{"formula": "Ba₂RuSnO₆ (barium ruthenium tin oxide)", "sg": "P4/mmm, No. 123", "case": "(001)-plane biaxial strain: -0.5%", "xc": "PBEsol", "strain normal to the (001) plane [%]": 0.321}
{"formula": "Cu-In-Au-Sn compound Cu₄InAu₃Sn₄", "sg": "P4mm, No. 99", "case": "(001)-plane biaxial strain: +1.6%", "xc": "PBE", "strain normal to the (001) plane [%]": -1.312}
{"formula": "L10 PtZn", "sg": "P4/mmm", "case": "+1% biaxial strain in the (001) plane", "xc": "PBE", "strain normal to the (001) plane [%]": -1.437}
{"formula": "Na-Mg-Sn compound Na₂Mg₅Sn₃", "sg": "I4/mmm, No. 139", "case": "(001)-plane biaxial strain: +0.75%", "xc": "PBEsol", "strain normal to the (001) plane [%]": -0.963}
{"formula": "MnPt6Ni5", "sg": "P4/mmm", "case": "-1% biaxial strain in the (001) plane", "xc": "PBE", "strain normal to the (001) plane [%]": 1.298}
{"formula": "Y-Ni-Bi compound Y₅Ni₂Bi", "sg": "I4/mcm, No. 140", "case": "(001)-plane biaxial strain: +2.4%", "xc": "PBEsol", "strain normal to the (001) plane [%]": -2.982}
{"formula": "ordered Ga₀.₅Al₀.₅P", "sg": "P4̄m2, No. 115", "case": "(001)-plane biaxial strain: -0.5%", "xc": "PBE", "strain normal to the (001) plane [%]": 0.462}
{"formula": "CrNbO₄ (chromium niobium oxide)", "sg": "I4̄m2, No. 119", "case": "(001)-plane biaxial strain: +1%", "xc": "r2SCAN", "strain normal to the (001) plane [%]": -0.984}
{"formula": "ordered Hf₀.₂₅Zr₀.₇₅O₂", "sg": "P4̄m2, No. 115", "case": "(001)-plane biaxial strain: +3%", "xc": "PBEsol", "strain normal to the (001) plane [%]": -1.054}
{"formula": "ZrTa₇C₈ (zirconium tantalum carbide)", "sg": "I4/mmm, No. 139", "case": "(001)-plane biaxial strain: -1.2%", "xc": "PBEsol", "strain normal to the (001) plane [%]": 0.420}
{"formula": "chalcopyrite CdSnSb₂", "case": "(001)-plane biaxial strain: -1.5%", "xc": "r2SCAN", "strain normal to the (001) plane [%]": 1.773}
{"formula": "L10 FePt", "case": "(001)-plane biaxial strain: +0.5%", "xc": "LDA", "strain normal to the (001) plane [%]": -0.501}
{"formula": "Na₃AsSe₄", "sg": "P4̄2₁c, No. 114", "case": "(001)-plane biaxial strain: +0.75%", "xc": "PBEsol", "strain normal to the (001) plane [%]": -0.647}
{"formula": "LiLaSb2", "sg": "P4/nmm", "case": "-0.75% biaxial strain in the (001) plane", "xc": "PBEsol", "strain normal to the (001) plane [%]": 1.163}
{"formula": "NbO₂ (niobium oxide)", "sg": "I4₁/a, No. 88", "case": "(001)-plane biaxial strain: -0.75%", "xc": "PBEsol", "strain normal to the (001) plane [%]": 0.624}
{"formula": "Bi₂O₂Se", "sg": "I4/mmm, No. 139", "case": "(001)-plane biaxial strain: -1.6%", "xc": "PBEsol", "strain normal to the (001) plane [%]": 1.235}